Computed values

Task: estimate the r²SCAN-L result for a (100) thin film of Sc₄Ga₂O (slab thickness of about 8 Å, surface indexed in the ordered cell).
Answer: work function φ 3.10 eV

Task: estimate the r2SCAN meta-GGA result for ZrPt₂Si₂ (100) [#129] (7.8 Å slab).
Answer: work function φ 4.51 eV

Q: What does DFT (PBEsol) give for Zr₆AuAg (100) [#139] (11.2 Å slab)?
A: The work function φ is 3.92 eV.

Q: What does r2SCAN meta-GGA give for CaRhP (001) [#198] (12.3 Å slab)?
A: The work function φ is 3.81 eV.

Task: estimate the DFT (PBEsol) result for BaNi₂SnSb (100) [#129] (4.5 Å slab).
Answer: work function φ 3.48 eV

Task: estimate the r²SCAN+SOC result for Nb₆VPd (100) [#139] (11.4 Å slab).
Answer: work function φ 4.37 eV

Q: What does DFT (PBEsol) give for Ag₄CuIn (110) [#123] (6.3 Å slab)?
A: The work function φ is 4.40 eV.

Q: What does r2SCAN meta-GGA give for Fe₅Rh (100) [#12] (17.2 Å slab)?
A: The work function φ is 3.71 eV.

Q: What does r2SCAN meta-GGA give for SrRhSn (100) [#129] (6.7 Å slab)?
A: The work function φ is 2.88 eV.

Task: estimate the WC result for TaRhGe (010) [#62] (7.7 Å slab).
Answer: work function φ 4.49 eV

Q: What does DFT (PBEsol) give for the (010) surface of Ag2PdO2 [Immm] (4.5 Å film)?
A: The work function φ is 5.15 eV.

Task: estimate the r2SCAN meta-GGA result for a (100) thin film of Cr₅Mn (≈13-Å-thick layer, film plane {100} in the underlying cubic frame, outermost Cr exchanged for Ti) (remark: doubtful).
Answer: work function φ 4.42 eV

Q: What does DFT (PBEsol) give for PtPd₂Te₃Se₃ (112̄0) [#156] (7.8 Å slab)?
A: The work function φ is 4.85 eV.

Task: estimate the DFT (PBEsol) result for AuAg₂In (112̄0) [#164] (9.1 Å slab).
Answer: work function φ 4.35 eV

Task: estimate the DFT (PBEsol) result for Pt₈Pd (110) [#139] (5.9 Å slab).
Answer: work function φ 5.77 eV

Q: What does HSE06 hybrid DFT give for LaSc₂Al₂ (100) [#127] (12.8 Å slab)?
A: The work function φ is 4.00 eV.

Q: What does vdW-DF2 give for RhPd₈ (110) [#139] (11.6 Å slab)?
A: The work function φ is 5.53 eV.

Q: What does r²SCAN+SOC give for an As dopant on a Se site (next to 1 Ta and 2 W) in a sheet of TaWS₂Se₂ (1 of 12 replaced) (remark: doubtful)?
A: The work function φ is 5.81 eV.

Q: What does r2SCAN meta-GGA give for Hf₂Ni₃CuAl₂ (112̄0) [#156] (8.2 Å slab)?
A: The work function φ is 4.38 eV.

Q: What does DFT (PBEsol) give for a (010) thin film of Ga (~12 Å thick)?
A: The work function φ is 4.35 eV.

Task: estimate the DFT (PBEsol) result for CaIn₂SnBi₂ (110) [#26] (4.2 Å slab).
Answer: work function φ 3.88 eV

Task: estimate the DFT (PBEsol) result for La₂AgCu (010) [#31] (7.5 Å slab).
Answer: work function φ 2.50 eV

Task: estimate the DFT (PBEsol) result for Hf₃TiBi₂P₂ (112̄0) [#156] (9.4 Å slab).
Answer: work function φ 4.11 eV

Task: estimate the r²SCAN+SOC result for TiIn (001) [#51] (10.2 Å slab).
Answer: work function φ 4.77 eV